formula	space group	case	functional	remark	result
BaCa3Pd	I4mm	neutral Ca-on-Ba antisite, 25-atom cell	HSE06	-	computed gap between filled and empty levels 0.000 eV
Ti3Sn5O16	No. 5	-	HSE06	-	mean distance from Ti to its 6 nearest neighbours 1.991 Å; mean distance from Sn to its 6 nearest neighbours 2.060 Å
Mn5FeCo6	No. 65	(010) slab, film thickness 17.9 Å	r²SCAN	-	surface energy 2.4 J/m²
Hf2WIrO8	Cmmm	neutral B interstitial, 24-atom cell	r²SCAN	-	largest shift of a host atom 1.313 Å
CoTi2Ge2	No. 127	-	PET-OMat-S (machine-learned potential)	-	formation energy -0.5 eV per atom
BaTl2S2	No. 166	substitutional In impurity at the Tl site, 1 of 14 replaced	r²SCAN	doubtful: it includes the strain energy of another functional's geometry	substitution energy 0.1 eV
Sc3Zr	-	film with its surfaces parallel to the (0001) planes, thickness ≈ 8 Å, Lu substituted for the outermost Sc	MGGAC	-	work function 4.0 eV
IrGe4	Ccce	(001) surface, 11.4 Å film	HSEsol	-	computed band gap 0.0 eV